We ran HSE06 defect energies in mass action on hexagonal 4H-SiC with Ga at a doping level of 10^20.6 cm⁻³ (growth conditions: 2200 °C, anion share 1) (remark: in holes, at the solubility limit) and found that its base-10 logarithm of the doping limit per cm³ is 17.57.

We ran VASP (PBEsol) on magnesium-doped GaP with a dopant concentration of 10^18.9 cm⁻³, annealed at 500 °C after growth at 1000 °C, an anion share of 0.2 and a hydrogen partial pressure of 10^−2 bar (remark: in holes, at the solubility limit) and found that its base-10 logarithm of the doping limit per cm³ is 19.09.

When GaAs:Be (N_Be = 10^19.85 cm⁻³, T_growth = 850 °C, anion share = 0.5) is calculated with VASP (PBEsol with hybrid band edges) (remark: in holes, at the solubility limit), the base-10 logarithm of the doping limit per cm³ is 20.03.

We ran HSE (25% exact exchange, 33% in cubic BN) defect energies in mass action on B-doped diamond (C) grown at 1700 °C with a dopant concentration of 10^19.65 cm⁻³ (remark: in holes, at the solubility limit) and found that its base-10 logarithm of the doping limit per cm³ is 18.43.